monoclinic Sr$_2$TeOF$_6$ in Cc | r2SCAN | volume 15.9 Å3/atom
Na3CoF6 (sodium hexafluorocobaltate(III)) in P21/c | r²SCAN+U | volume 12.2 Å3/atom
Ni3Sn2 in Pnma | r2SCAN | volume 14.8 Å3/atom
tetragonal Au$_2$HgSe$_2$ in P4$_1$2$_1$2 | r²SCAN+rVV10 | volume 25.6 Å3/atom